Fe₃RuSi₄ in Im-3m, No. 229
functional: RPA@r²SCAN
formation enthalpy: -0.32 eV/atom